1. orthorhombic LiNd4Ge4 (space group Pnma): r2SCAN meta-GGA occupation n_5d per Nd atom 2.1, occupied Nd 5d band center relative to the Fermi level -2.07 eV, occupation n_4s per Ge atom 1.4, occupied Ge 4s band center relative to the Fermi level -8.25 eV, occupation n_4p per Ge atom 3.0, occupied Ge 4p band center relative to the Fermi level -2.10 eV
2. Ca4AlSn3 (space group I4/mcm): r2SCAN meta-GGA occupation n_3p per Al atom 2.1, occupied Al 3p band center relative to the Fermi level -4.23 eV, occupation n_5s per Sn atom 1.6, occupied Sn 5s band center relative to the Fermi level -7.37 eV, occupation n_5p per Sn atom 3.9, occupied Sn 5p band center relative to the Fermi level -2.07 eV
3. hexagonal BaMgAg3 (space group P6_3/mmc): r2SCAN meta-GGA occupation n_5p per Ba atom 6.0, occupied Ba 5p band center relative to the Fermi level -13.98 eV, occupation n_4d per Ag atom 9.9, occupied Ag 4d band center relative to the Fermi level -4.89 eV
4. FeSe2F2 (space group Cmmm): r2SCAN+rVV10 occupation n_3d per Fe atom 6.0, occupied Fe 3d band center relative to the Fermi level -3.60 eV, occupation n_4p per Se atom 3.9, occupied Se 4p band center relative to the Fermi level -3.29 eV, occupation n_2p per F atom 5.7, occupied F 2p band center relative to the Fermi level -5.74 eV
5. SrAu2GeSe4 (space group I222): r2SCAN+rVV10 occupation n_5d per Au atom 9.6, occupied Au 5d band centre relative to the VBM -3.62 eV, occupation n_4s per Ge atom 1.3, occupied Ge 4s band centre relative to the VBM -10.29 eV, occupation n_4p per Ge atom 2.3, occupation n_4p per Se atom 4.7
6. monoclinic KBeGaCl4 (space group P2_1/m): r2SCAN+rVV10 occupation n_3p per K atom 6.0, occupied K 3p band centre relative to the VBM -11.88 eV, occupation n_4s per Ga atom 1.9, occupied Ga 4s band centre relative to the VBM -2.12 eV, occupation n_4p per Ga atom 0.7, occupation n_3p per Cl atom 5.4
7. monoclinic MnN4H8Cl2 (space group C2/m): r2SCAN+rVV10 occupation n_3p per Cl atom 5.7, occupied Cl 3p band centre relative to the VBM -3.08 eV
8. triclinic CuSbO3F (space group P-1): r2SCAN+U occupation n_2p per O atom 5.1, occupied O 2p band centre relative to the VBM -2.85 eV, occupation n_2p per F atom 5.6, occupied F 2p band centre relative to the VBM -4.33 eV
9. cubic RhPdCuIn (space group F-43m): r2SCAN meta-GGA occupation n_4d per Rh atom 8.6, occupied Rh 4d band center relative to the Fermi level -1.95 eV, occupation n_4d per Pd atom 9.4, occupied Pd 4d band center relative to the Fermi level -3.09 eV, occupation n_3d per Cu atom 9.7, occupied Cu 3d band center relative to the Fermi level -2.23 eV
10. K4CuAuSb2 (space group C2/m): r2SCAN+rVV10 occupation n_5s per Sb atom 1.7, occupied Sb 5s band centre relative to the VBM -8.49 eV, occupation n_5p per Sb atom 4.5, occupied Sb 5p band centre relative to the VBM -1.34 eV
11. monoclinic Sc2Mn4Cu3C3 (space group C2/c): r2SCAN meta-GGA occupation n_2p per C atom 3.4, occupied C 2p band center relative to the Fermi level -4.51 eV
12. orthorhombic Sc6Fe2Sn (space group Immm): r2SCAN meta-GGA occupation n_5p per Sn atom 3.5, occupied Sn 5p band center relative to the Fermi level -2.57 eV
13. Y6NiAl2 (space group P-62m): r2SCAN meta-GGA occupation n_4d per Y atom 2.0, occupied Y 4d band center relative to the Fermi level -1.29 eV, occupation n_3d per Ni atom 8.8, occupied Ni 3d band center relative to the Fermi level -1.93 eV, occupation n_3p per Al atom 2.5, occupied Al 3p band center relative to the Fermi level -1.42 eV
14. hexagonal Sc3RhIn3Ge2 (space group P-62m): r2SCAN meta-GGA occupation n_5p per In atom 2.2, occupied In 5p band center relative to the Fermi level -3.91 eV, occupation n_4s per Ge atom 1.3, occupied Ge 4s band center relative to the Fermi level -9.34 eV, occupation n_4p per Ge atom 3.2, occupied Ge 4p band center relative to the Fermi level -3.39 eV
15. orthorhombic C4N4Te (space group P2_12_12_1): r2SCAN+rVV10 occupation n_2p per C atom 2.4, occupied C 2p band centre relative to the VBM -5.57 eV, occupation n_2p per N atom 3.6, occupied N 2p band centre relative to the VBM -3.49 eV, occupation n_5s per Te atom 1.7, occupied Te 5s band centre relative to the VBM -9.36 eV
16. hexagonal Mo4Co3 (space group P6/mmm): r2SCAN meta-GGA occupation n_4d per Mo atom 5.3, occupied Mo 4d band center relative to the Fermi level -2.75 eV, occupation n_3d per Co atom 7.7, occupied Co 3d band center relative to the Fermi level -2.78 eV
17. tetragonal LaCuO3 (space group P4/mbm): r2SCAN meta-GGA occupation n_2p per O atom 4.9, occupied O 2p band centre relative to the VBM -2.85 eV
18. orthorhombic ordered CuGe0.5Si0.5Te2 (space group Fmm2): r2SCAN+rVV10 occupation n_3d per Cu atom 9.8, occupied Cu 3d band center relative to the Fermi level -2.55 eV, occupation n_4s per Ge atom 1.8, occupied Ge 4s band center relative to the Fermi level -7.91 eV, occupation n_4p per Ge atom 2.2, occupation n_3p per Si atom 2.5
19. rhombohedral Nb2Co3Ga2 (space group R3m): r2SCAN meta-GGA occupation n_4d per Nb atom 4.3, occupied Nb 4d band center relative to the Fermi level -2.75 eV, occupation n_3d per Co atom 7.9, occupied Co 3d band center relative to the Fermi level -2.14 eV, occupation n_4s per Ga atom 1.1, occupied Ga 4s band center relative to the Fermi level -7.37 eV
20. triclinic RbAsIF3 (space group P-1): r2SCAN meta-GGA occupation n_4p per Rb atom 6.0, occupied Rb 4p band centre relative to the VBM -9.76 eV, occupation n_4s per As atom 1.6, occupied As 4s band centre relative to the VBM -8.34 eV, occupation n_4p per As atom 1.5, occupied As 4p band centre relative to the VBM -5.38 eV
21. triclinic Gd2Cu(SO4)2(TeO3)2 (space group P-1): r2SCAN+U occupation n_2p per O atom 4.9, occupied O 2p band centre relative to the VBM -2.95 eV
22. tetragonal ZnF2: r2SCAN meta-GGA occupation n_3d per Zn atom 10, occupied Zn 3d band centre relative to the VBM -2.96 eV, occupation n_2p per F atom 5.8, occupied F 2p band centre relative to the VBM -2.91 eV
23. triclinic C14H11NO2 (space group P-1): r2SCAN+rVV10 occupation n_2p per N atom 3.5, occupied N 2p band centre relative to the VBM -6.38 eV
24. orthorhombic YMnInS3 (space group Cmcm): r2SCAN meta-GGA occupation n_4d per Y atom 1.8, occupation n_3d per Mn atom 5.3, occupied Mn 3d band centre relative to the VBM -2.75 eV, occupation n_5s per In atom 1.9, occupied In 5s band centre relative to the VBM -2.92 eV, occupation n_5p per In atom 0.9